| compound | system | theory | remark | isotropic ¹¹⁹Sn hyperfine coupling constant A_iso [MHz] | anisotropic ¹¹⁹Sn hyperfine coupling constant b (A∥ = a + 2b) [MHz] |
|---|---|---|---|---|---|
| cassiterite (tin(IV) oxide) | (N_O + In_Sn) complex, charge +3, spin 1/2, about C1 symmetry, nucleus: Sn with 6 O at 2.01 to 2.16 Å, 3.18 Å from the atom with the most spin | DD-PBE0 on HSE06 geometries | the isotropic part lacks core polarization | 22.1 | -1.31 |